Simulation summary

Formula, System, Functional, Remark, Result
F_O in a-InGaZnO4 (cooling rate 3 K/ps), "EF = EC, μ = ½E(F2) and ½E(O2), site with original d(O–Ga) = 1.87 Å, d(O–Zn) = 2.06 Å, d(O–In) = 2.12 Å", HSE06 (relaxed in HSE06), a learned potential made the glass; not checked against measurements; one site in one model; includes a lasting rearrangement of the glass, formation energy of the defect in the +1 charge state -1.09 eV
SiI3 adsorbed on the Mo(321) surface, -, optB88-vdW//rev-vdW-DF2, "the same calculation in rev-vdW-DF2 missed its lab check; some starts fell apart, so it may be short-lived", "formation energy relative to HI(g), SiH4(g) and H2(g) -4.93 eV"
CH3C(CH)CHC(CH2)CH3 adsorbed on the Ru(0001) surface, -, optB88-vdW//rev-vdW-DF2, the same calculation in rev-vdW-DF2 missed its lab check, formation energy relative to CH4(g) and H2(g) 4.33 eV
"SiIN(CH3)2(ads) on Si-terminated WSi2(112), tetragonal phase", -, RPBE//rev-vdW-DF2, "the same calculation in rev-vdW-DF2 missed its lab check; some starts fell apart, so it may be short-lived", "E_form relative to CH4, NH3, SiH4, HI and H2 gases 1.11 eV"
surface-bound Rh(CH3C(O)CHC(CH2)O)(CO)2 on rhodium (111), -, r2SCAN+rVV10//rev-vdW-DF2, the same calculation in rev-vdW-DF2 missed its lab check; the slab's lower magnetic state isn't used, "ΔE_form (ref. Rh(s), CH4(g), H2O(g), H2(g)) 7.11 eV"
one added water molecule (whole or as two hydroxyls) in amorphous Ga-Zn oxide (Ga:Zn = 1:2), "at a site beside a void where it rests at charge 0 as two hydroxyls, with O bonded to Ga at 1.87 Å, Zn at 1.98 Å, and O bonded to Zn at 1.95 Å, Zn at 2.03 Å, Zn at 2.05 Å, Fermi level at the conduction band minimum, against water vapour", HISS, "a learned potential made the glass; not checked against measurements, and a related check on crystals missed; without dispersion; one site in one model; includes a lasting rearrangement of the glass", formation energy of the defect in the 0 charge state -1.91 eV
Mo(HCl)(NH)Cl3 adsorbed on Mo/N-terminated β-Mo2N(001), -, rev-vdW-DF2, this method missed its lab check, "ΔE_form (ref. Mo(s), HCl(g), NH3(g), H2(g)) -5.88 eV"
NHN adsorbed on the Ir(211) surface, -, optB88-vdW//rev-vdW-DF2, the same calculation in rev-vdW-DF2 missed its lab check, formation energy relative to NH3(g) and H2(g) 0.84 eV
single N2 molecule in an interstitial position in amorphous 3:1 In-Ga oxide, "next to a void, where at charge 0 it settles as molecular N2, both N atoms lacking metal bonds, Fermi level at the bottom of the conduction band, N2 gas as the reference state", DD-PBE0, a learned potential made the glass; not checked against measurements; without dispersion; one site in one model, formation energy of the defect in the 0 charge state 1.51 eV
amorphous TiSi with an Ti vacancy, mean of the per-site values, RPBE on r2SCAN geometries, not checked against measurements; a learned potential made the glass; sites were chosen for an easy hop of the host's atom, formation energy under Ti-rich conditions (μ_Ti set to bulk Ti) 2.14 eV
CH3NC(CH3)NCH adsorbed on Cu(111), -, optB88-vdW//rev-vdW-DF2, the same calculation in rev-vdW-DF2 missed its lab check, "formation energy relative to CH4(g), NH3(g) and H2(g) 5.24 eV"
N on O's site in amorphous In2O3, "at an O site originally bonded to In at 2.09 Å, In at 2.14 Å, In at 2.21 Å, In at 2.27 Å, Fermi level at the conduction band minimum, against ½N2 and ½O2", HSE06 (relaxed in HSE06), "a learned potential made the glass; not checked against measurements, and a related check on crystals missed; one site in one model", formation energy of the defect in the +1 charge state 5.13 eV; formation energy of the defect in the 0 charge state 5.17 eV; formation energy of the defect in the -1 charge state 4.43 eV